Computed values

[transition-state theory on optB88-vdW//r²SCAN+rVV10] bare tungsten(110), reaction [C4H7O]* + Mo(NtBu)2(NMe2)2 → NMe2* + [C4H7O]Mo(NtBu)2(NMe2)* (Mo(NtBu)2(NMe2)2 = bis(tert-butylimido)bis(dimethylamido)molybdenum) at a full inhibitor layer of butanal (bound by butanal → C4H7O* + ½ H2; 4.0 per nm²), supercell area 1.48 nm², p_gas = 10 Pa (remark: not checked against measurements; a higher saddle may lie on the way; the top may be a constrained point on the way into the layer; with estimated vibrations): Arrhenius Ea of the reaction from the adsorbed state at 250 °C = 3.86 eV, log10 of the first-order rate constant for reaction of the adsorbed species, in s⁻¹, at 250 °C = -27.9, log10(k_rev/s⁻¹) at 250 °C = -2.0, log10(forward TOF / s⁻¹) at 250 °C, without the back reaction = -35.1
[transition-state theory on ωB97M-V//r²SCAN+rVV10] amorphous Si3N4 with 4.3 NH2 and 4.3 NH per nm², reaction N-H* + MoO2Cl2 → N-MoO2Cl* + HCl at a full inhibitor layer of methanesulfonic acid (bound by MeSO3H + NH2* → CH3SO3* + NH3; 3.4 per nm²), 1.16 nm² cell, gas at 10 Pa (remark: not checked against measurements; its edge-sharing tetrahedra may be unusually reactive; one patch of a glass that a learned potential made; the slab has a lower form; with estimated vibrations): Arrhenius Ea of the reaction from the adsorbed state at 400 °C = 1.81 eV, log10 of the first-order rate constant for reaction of the adsorbed species, in s⁻¹, at 400 °C = -0.3, log10(k_rev/s⁻¹) at 400 °C = 5.3, log10 of the reaction probability per impingement at T = 400 °C = -11.6
[transition-state theory on r²SCAN+rVV10] SiOCH model surface of methylated a-SiO2 (2.8 Si-CH3/nm², 1.4 OH/nm²), reaction O-H* + CoCp2 → O-Co(C5H5)* + CpH (CoCp2 = bis(cyclopentadienyl)cobalt), supercell area 1.45 nm², p_gas = 10 Pa (remark: this method missed its lab check on sticking probabilities; a spin crossing wasn't calculated; one patch of a glass that a learned potential made; the slab may have a lower form): Arrhenius Ea of the reaction from the adsorbed state at 250 °C = 1.15 eV, log10 of the pre-exponential factor for the reaction from the adsorbed state in s⁻¹ at 250 °C = 13.0, log10 of the first-order rate constant for reaction of the adsorbed species, in s⁻¹, at 250 °C = 1.9, log10(k_rev/s⁻¹) at 250 °C = 6.1, log10 of the reaction probability per impingement at T = 250 °C = -9.7
[transition-state theory on r²SCAN+rVV10] bare ruthenium(0001), reaction HfCl4 → HfCl3* + Cl* at a full inhibitor layer of pyridine (bound by pyridine → pyridine*; 2.5 per nm²), supercell area 1.57 nm², p_gas = 10 Pa (remark: not checked against measurements; the inhibitors move aside, over an unknown barrier; with estimated vibrations): Arrhenius Ea of the reaction from the adsorbed state at 250 °C = 0.37 eV, log10 of the pre-exponential factor for the reaction from the adsorbed state in s⁻¹ at 250 °C = 13.1, log10 of the first-order rate constant for reaction of the adsorbed species, in s⁻¹, at 250 °C = 9.6, log10(k_rev/s⁻¹) at 250 °C = 3.4, log10(forward TOF / s⁻¹) at 250 °C, without the back reaction = 4.1
[transition-state theory on HSE06-D3(BJ)//r²SCAN+rVV10] amorphous HfO2 surface with an OH density of 6.7 nm⁻², reaction O-H* + Ru(EtCp)2 → O-Ru(EtCp)* + EtCpH (Ru(EtCp)2 = bis(ethylcyclopentadienyl)ruthenium) at a full inhibitor layer of (dimethylamino)trimethylsilane (bound by SiMe3(NMe2) + H* → SiC3H9* + C2H7N; 2.5 per nm²), supercell area 1.19 nm², p_gas = 10 Pa (remark: not checked against measurements; an unconfirmed saddle; one patch of a glass that a learned potential made; with estimated vibrations): Arrhenius Ea of the reaction from the adsorbed state at 250 °C = 3.34 eV, log10 of the first-order rate constant for reaction of the adsorbed species, in s⁻¹, at 250 °C = -19.7, log10 of the reaction probability per impingement at T = 250 °C = -29.3